Calculated properties

Crystal, Space group, Theory, Electron density of states mass [m_e], Effective density of conduction states at 300 K [per cm³], Distance to the next conduction band of its spin [eV], Distance to the conduction bottom of the other spin [eV], Hole mass [m_e], Hole density of states mass [m_e]
CsBa2PuO6, "P21/c, no. 14", r²SCAN, 11, 9.8e+20, 0.00, 0.14, 2.0, 1.2